At the DFT (LDA) level, the (100) surface of GaAl2P2Sb (space group I-4m2) (8.0 Å film) shows a calculated VBM–CBM gap of 0.65 eV. At the DFT (LDA) level, antiperovskite Ni₃ZnN shows a density of electronic states g(E) within roughly 0.4 eV on either side of the Fermi level of 0.756 states/eV per atom. According to HSE12, the (100) surface plane of La-Rh-In compound La₂Rh₂In (space group P4/mbm) (d_slab = 3.8 Å) (remark: doubtful: it includes the strain energy of another functional's geometry) has a surface energy per unit area of 0.98 J m-2. At the vdW-DF-cx level, Cu substituting for Si in HfNi2Si2 (space group I4/mmm) (1 in 10) shows a density of electronic states g(E) within roughly 0.4 eV on either side of the Fermi level of 0.607 states/eV per atom.